| crystal | functional | remark | reaction energy (each species adsorbed separately) [eV] |
|---|---|---|---|
| the reaction CH2* → CH* + H* on Ru(10-15) | RPBE//rev-vdW-DF2 | not checked against measurements | -0.50 |